Computed values

clean Cu(111) vs. amorphous SiO<sub>2</sub> with 4.1 OH/nm², initial uptake of pentakis(dimethylamido)tantalum after the inhibitor bis(dimethylamino)dimethylsilane (100 Pa; a layer with a one-molecule gap in each cell wherever it stays), precursor at 10 Pa | transition-state theory on optB88-vdW//r2SCAN+rVV10 (no better than guessing on published processes) (remark: r2SCAN+rVV10 missed its lab check on sticking probabilities; first steps on ideal surfaces, not a film's selectivity; one patch of a glass that a learned potential made; the slab has a lower form; this approach missed its lab check on selectivity; uptake on Cu(111) may be too high; uptake on SiO2 may be too high) | log10 of the uptake selectivity for Cu(111) over SiO<sub>2</sub> (ratio of rates) at 150 °C: 0.0 | log10 of the uptake selectivity for Cu(111) over SiO<sub>2</sub> (ratio of rates) at 250 °C: -0.1 | log10 of the uptake selectivity for Cu(111) over SiO<sub>2</sub> (ratio of rates) at 350 °C: -0.4